r2SCAN gives Zr3O2 (space group Ama2, No. 40) a density ρ of 6.70 g/cm³, an E_compound − E_competing phases of 17 meV atom⁻¹, an E_coh per atom of 6.89 eV/atom and a N(E_F) of 0.20 per eV per atom.

r²SCAN+U predicts that FeZrO4 (space group Pc) has a formation energy from the elements of -2.51 eV/atom.

r²SCAN+rVV10 gives Y2TiO3(O2)2 (space group P212121, No. 19) a density ρ of 4.75 g/cm³, an E_compound − E_competing phases of 191 meV atom⁻¹ and an E_coh per atom of 6.21 eV/atom.

r²SCAN0 gives CsLiCl2 (space group P4/nmm, No. 129) a formation energy from the elements of -2.20 eV/atom.

PBEsol+DMFT at 600 K predicts that Mo2O2BrCl5 (space group P21) (double counting: following, bands: pbesol, kelvin: 600) has a proportion of states on the magnetic ions at that gap's poorer edge of 63 %.

r2SCAN gives La3Si3Sb (space group Cmcm, No. 63) (remark: the magnetic order is undecided) a largest site-resolved magnetic moment of 0.13 μB, a saturation magnetisation μ_0M_s of 0.02 T and a magnitude of the spin polarisation of the Fermi-level density of states of 28 %.

r2SCAN gives the (011) surface of Ti6Fe24AlSi17 (space group Immm) (no spin) a surface energy γ of 2.91 J/m2.

HSEsol predicts that Cs2SnGeCl6 (space group R3m, No. 160) has a calculated electronic band gap of 2.37 eV.

r²SCAN+U+rVV10 predicts that CoWO3(SeO4) (space group Pmn21, No. 31) has a formation energy from the elements of -1.44 eV/atom.

r2SCAN gives Co12Rh3Pt (space group Im-3m, No. 229) a bulk modulus of 209 GPa.

r2SCAN gives CaMg2Te3 (space group Pnma, No. 62) a magnetic moment per atom of 0.00 μ_B/atom.

r2SCAN predicts that Nb4Mn2Ge (space group Cmmm, No. 65) has a bulk modulus of 154 GPa.

r²SCAN+rVV10 predicts that BiNbSbSe6 (space group P3m1) has a density ρ of 6.46 g/cm³, an E_compound − E_competing phases of 183 meV atom⁻¹, an E_coh per atom of 3.52 eV/atom and a N(E_F) of 0.55 per eV per atom.

a study of an altermagnet's splitting in HSE06 (with r²SCAN+U's k-mesh correction) gives V2As2O7 (space group I41md, No. 109) (remark: from a coarse k-mesh) a mean AM spin splitting at the HSE06 level of 0.008 eV.

r2SCAN gives SrCuO (space group P4/nmm, No. 129) a density ρ of 5.71 g/cm³, an E_compound − E_competing phases of 182 meV atom⁻¹, an E_coh per atom of 4.65 eV/atom and a N(E_F) of 0.13 per eV per atom.

r2SCAN gives NaHf2O3(BO3) (space group P21/c, No. 14) a volume of 11.2 Å³/atom.

r²SCAN+U gives MoSbO4 (space group Cc) a density ρ of 5.81 g/cm³ and an E_compound − E_competing phases of 42 meV atom⁻¹.

r²SCAN+rVV10 predicts that Fe2CuAuP2 (space group Cm, No. 8) has a volume of 12.6 Å³/atom.

r²SCAN+U gives CuCo3O5 (space group P3m1, No. 156) a volume of 10.2 Å³/atom.

r2SCAN gives FePd2ZnAs (space group P4/nmm, No. 129) a volume of 15.2 Å³/atom.

r²SCAN+rVV10 predicts that InAlHfO5 (space group P-1, No. 2) has a volume of 12.4 Å³/atom.

r²SCAN+rVV10 gives ScSe2 (space group C2/m, No. 12) a density ρ of 4.69 g/cm³ and an E_coh per atom of 4.80 eV/atom.

r²SCAN+rVV10 predicts that La2Mg2Te5 (space group Pm, No. 6) has a magnetic moment per atom of 0.00 μ_B/atom.

PBEsol+DMFT at 600 K, paramagnetic predicts that MnTaN (space group P4/nmm, No. 129) (double counting: following, bands: pbesol, kelvin: 600) has a DMFT spectral gap in the paramagnetic state of 0.0 eV, a ratio of the DMFT effective mass to the band mass of 4.01, a DMFT electronic specific heat coefficient per formula unit of 66.3 mJ/(mol K²), a local magnetic moment at long times in dynamical mean-field theory of 1.81 μB and an instantaneous local moment from dynamical mean-field theory of 2.58 μB.

r2SCAN gives Cu2PtSi (space group C2/c) a formation energy from the elements of -0.34 eV/atom.

r²SCAN+rVV10 gives LuVBi2 (space group P4/nmm, No. 129) a density ρ of 9.15 g/cm³, an E_compound − E_competing phases of 306 meV atom⁻¹, an E_coh per atom of 3.83 eV/atom and a N(E_F) of 0.70 per eV per atom.

r2SCAN gives VWNi2 (space group P21/m) an E_compound − E_competing phases of 60 meV atom⁻¹, an E_coh per atom of 5.61 eV/atom and a N(E_F) of 0.71 per eV per atom.

r2SCAN gives K2TiAs2 (space group Ibam, No. 72) a volume of 31.4 Å³/atom.

r2SCAN gives SbAsS3 (space group P21/c) a formation energy from the elements of -0.22 eV/atom.

r2SCAN predicts that CoIn (space group P6/mmm, No. 191) has a formation energy from the elements of 0.02 eV/atom.

r2SCAN gives Zr9Ni9Al2Si7 (space group P-6m2, No. 187) (remark: the magnetic order is undecided) a magnetic moment per atom of 0.00 μ_B/atom.

r²SCAN+rVV10 predicts that BaLaNbO5 (space group P4/nmm, No. 129) has a formation energy from the elements of -3.39 eV/atom.